According to r2SCAN+rVV10 shifted to the HSE06 gap, C6H11N3O6 (P-1) has a long-wavelength index of refraction of 1.65, an ion-clamped dielectric constant of 2.72, a 589 nm refractive index of 1.68, a long-wavelength birefringence of 0.327, a Δn at 589 nm of 0.360 and a constringence of 33. According to r2SCAN + SOC, Ag2HgI4 (P-42m) has a spin-orbit split-off energy of 0.70 eV, a VB spin splitting of 0.00 meV, a spin-splitting energy ΔE (CB) of 0.00 meV and a k-linear conduction-band spin-splitting coefficient of 0.05 eV Å. At the r2SCAN+rVV10 level, RbIn2NpI6 (R3) shows a basal-plane hole effective mass of 0.81 m_0 and a c-axis hole effective mass of 1.4 m_0. According to r2SCAN, MgAg6 (R-3m) has an absorption cross section per unit volume of a small sphere in water from 400 to 700 nm of 51 μm²/μm³ and an absorption cross section per unit volume of a small sphere in water from 700 to 1350 nm of 0.45 μm²/μm³. At the r2SCAN level, SrMgAg4In2 (R-3m) shows a density of states at the Fermi energy of 0.35 per eV per atom. According to r2SCAN, Sr2Rh12As7 (P-6) has a density of states at the Fermi energy of 0.60 per eV per atom. At the r2SCAN level, SrPd3Zn9 (C2/m) shows a reflectivity (450 nm) of 61 %, a reflectivity (550 nm) of 70 %, a reflectivity (633 nm) of 74 % and a reflectivity (650 nm) of 75 %. According to HSE06, CaSn5Se6 (C2/m) has a calculated energy band gap of 0.4 eV. According to r2SCAN, MgIn4Sn (C2/c) has a ħω_p of 6.53 eV, an rms electron group velocity at EF of 9.95 ×10⁵ m/s, a ρλ of 12.2 ×10⁻¹⁶ Ω m², a plasma frequency along the direction where it is lowest of 6.30 eV, a maximum plasma frequency of 6.92 eV and a resistivity–mean free path product along the best axis of 11.1 ×10⁻¹⁶ Ω m². At the r2SCAN level, Pb2OF2 (P42/nmc) shows an elastic modulus c11 of 56.4 GPa, an elastic modulus c12 of 20.7 GPa, an elastic modulus c13 of 16.8 GPa, an elastic modulus c33 of 81.8 GPa, an elastic modulus c44 of 13.4 GPa and an elastic modulus c66 of 22.1 GPa. At the r2SCAN level, Mg3Pt12Sn (P4/mmm) shows a width of the hyperbolic region of 0.00 eV and a ⟨ε2^inter⟩ (800–2500 nm) of 41. According to r2SCAN shifted to the HSE06 gap, KSi (I41/acd) has a long-wavelength index of refraction of 2.72, an ion-clamped dielectric constant of 7.41, a 589 nm refractive index of 3.62, a long-wavelength birefringence of 0.006, a Δn at 589 nm of 0.005 and a direct absorption onset at α = 1 μm⁻¹ of 1.99 eV. According to r2SCAN, EuBe2(BO3)2 (Fddd) has a volume of 10 Å^3/atom. According to r2SCAN+rVV10, C2H3ClOS (Pnma) has a 3p-projected electron count per S site in the occupied bands of 3.9, a sulfur 3p band centre (filled states only, valence band top at zero) of -2.49 eV, a 3p-projected electron count per Cl site in the occupied bands of 5.1 and a chlorine 3p band centre (filled states only, valence band top at zero) of -2.49 eV. According to r2SCAN, Pt2AgIn2 (P4/mbm) has an average Bader volume per Pt atom of 21.1 Å3, an average Bader volume per Ag atom of 19.2 Å3 and an average Bader volume per In atom of 15.7 Å3. At the r2SCAN level, MgZn(SO4)2 (P21/c) shows a principal EFG component Vzz at the Mg site of -1.74 ×10²¹ V/m², an EFG asymmetry (Mg) of 0.95, a Mg NQCC (absolute value) of 8.38 MHz, a highest Mg NQR frequency of 2.24 MHz, a principal EFG component Vzz at the Zn site of 8.55 ×10²¹ V/m² and an EFG asymmetry (Zn) of 0.89.